DFT results

We ran PBEsol on CsK<sub>4</sub>CuO<sub>2</sub>Se (P4/mmm) (-0.75% [001] uniaxial strain) and found that its volume is 28.3 Å³ per atom.
When Zr<sub>3</sub>Sn (P6<sub>3</sub>/mmc) is calculated with PBEsol (remark: without LO-TO splitting), the top optical phonon is 201 cm⁻¹.
We ran r2SCAN on RbLiHgF<sub>6</sub> (P312) and found that its volume is 17.3 Å³ per atom.
When Ca<sub>3</sub>In<sub>2</sub>Sn (Cmmm) is calculated with rev-vdW-DF2, the energy of formation is -0.56 eV per atom.
As measured, unstrained Lu2O3 (C, Ia-3) has a refractive index of 1.927 (at 589 nm). As measured, unstrained Lu2O3 (Ia-3) has an electronic permittivity of 4. We ran r²SCAN+D3(BJ)-ATM on Lu2O3 (Pnma) (on the lattice of Y2O3) and found that its mean electronic relative permittivity is 4.443 and its long-wavelength refractive index (mean over directions) is 2.108.
When Ru2CoAl3 (Cmmm) is calculated with r2SCAN, the lowest optical phonon at the zone centre (negative if imaginary) is 122.3 cm⁻¹.
We ran r2SCAN on chromium disilicide (P4/mmm) (remark: not the ground state) and found that its density of states within about 0.2 eV of the Fermi level is 0.251 states/eV per atom, its mean Fermi velocity is 5.299 10⁵ m/s, its spin polarisation near the Fermi level is -64.81 % and its largest spin moment on one atom is 1.873 μB.
We ran BEEF-vdW on GaAl<sub>2</sub>As<sub>2</sub>Sb (Imm2) ((010) biaxial strain, ε = +1.2%) and found that its energy relative to the unstrained cell is 2.807 meV/atom and its mean in-plane stress, positive in tension is 1.462 GPa.
When TiNbAu (P4/nmm) (at 4 gigapascals) is calculated with HSE06, the lowest optical phonon at the zone centre (negative if imaginary) is 90.20 cm⁻¹.
When BaPdP (P6<sub>3</sub>/mmc) is calculated with r2SCAN, the shear modulus (Hill average) is 30.03 GPa, the Young's modulus (Hill average) is 79.20 GPa, the elastic constant C11 is 125.3 GPa, the elastic constant C12 is 75.52 GPa, the elastic constant C13 is 38.34 GPa and the elastic constant C33 is 110.9 GPa.
When AlB<sub>3</sub>AsSb<sub>3</sub> (Pmm2) is calculated with r2SCAN, the volume is 19.4 Å³ per atom.
When Ca2SF2 (P-3m1) (+4.5% shear strain between [0001] and [1-100]) is calculated with r2SCAN, the energy relative to the unstrained cell is 5.538 meV/atom and the shear stress is 2.267 GPa.